Simulation summary

With HSE06+D3(BJ), we obtain for Lu substituting for Zr (site 3 of 3) in HfZr3S6Se2 (space group P2/m) (1 in 6) (remark: doubtful: it includes the strain energy of another functional's geometry) a substitution energy of 0.55 eV. With DFT-r2SCAN, we obtain for a Fe-for-Ga substitution (site 1 of 2) in InGa2AlAs4 (indium gallium aluminum arsenide) (space group Pmm2) (1 in every 8 substituted) a total spin magnetic moment of the cell of 5 μ_B and a maximum spin magnetic moment on a single atom of 3.610 μ_B.